Calculated properties

| formula | symmetry | case | theory | remark | b(⁹¹Zr) (axial hf coupling, A∥ = a + 2b) [MHz] |
|---|---|---|---|---|---|
| monoclinic O2Zr | - | Ga_{Zr}–La_{Zr}, charge -1, spin 1/2, about C1 symmetry, nucleus: Zr with 7 O at 2.02 to 2.34 Å, 2.14 Å from the atom with the most spin | PBEsol on HSE06 geometries | this charge is never the stable one; the isotropic part lacks core polarization | -1.12 |
| HfO2 | Pca21 | Ti on Hf's site next to Zr on Hf's site, charge -2, spin 1, about C1 symmetry, nucleus: Zr with 7 O at 2.03 to 2.35 Å, part of the defect, 3.67 Å from the atom with the most spin | DFT-HSE06 | hardly checked against measurements for such a metal; the electron may be partly the host's own; the isotropic part lacks core polarization | -0.18 |
| HfZrO4 | Pc | C on O's site next to La on Hf's site, polar orthorhombic phase, Hf and Zr in alternate (001) planes, charge 0, spin 1/2, on the O site with 2 Hf and 2 Zr at a mean 2.19 Å, about C1 symmetry, nucleus: Zr with 7 O at 2.00 to 2.58 Å and 1 C at 2.15 Å, 2.15 Å from the atom with the most spin | DFT-HSE06 | this charge is never the stable one; the isotropic part lacks core polarization | -1.31 |
| zircon-type O4SiZr | - | F_{O}–F_{O}, charge +1, spin 1/2, about C2 symmetry, nucleus: Zr with 6 O at 2.14 to 2.33 Å and 2 F at 2.32 Å, with the most spin | DD-PBE0 on HSE06 geometries | hardly checked against measurements for such a metal; this charge is never the stable one; the orbital term is left out, and may be large; the isotropic part lacks core polarization | 27.2 |